{"compound": "InGaZnO₄", "space_group": "P2/m, No. 10", "system": "Mg-N pair (Mg(Zn)–N(O)), with an ordered cation distribution, O site with local environment 2 Ga + 2 Zn, mean neighbour distance 1.99 Å, net spin moment 2 μB when the charge is +3 and 1 μB when it is +2, in a metastable geometry when it is +3", "method": "DD-r2SCAN + one-dimensional multiphonon theory with HSE06 coupling", "remark": "one charge is never the lowest (negative U); the pair isn't bound at some charges; other routes probably dominate; depends on where the coupling is taken; such values missed their lab check badly, and real capture can be far faster", "direct nonradiative multiphonon electron capture cross section at T = 300 K, initial charge state +3 [cm²]": 4.7e-16}